Simulation summary

SiO2/4H-SiC(11-20), Si atom (bonded to 4 C at 1.83 to 1.88 Å; 2.6 Å from the defect's centre; 5.1 Å into the 4H-SiC from the interface) at interstitial C (charge +1; spin moment 1 μB; 7.3 Å into the 4H-SiC from the interface) in a stack; PBEsol ΔSCF on HSE06 geometries (remark: atoms' shifts narrowly missed their lab check; one small model of the interface; the mean of any spin-split line; the frozen core made Si's shifts 12% too large in test molecules); Si 2p CLS vs. the mean BE inside defect-free 4H-SiC: 0.37 eV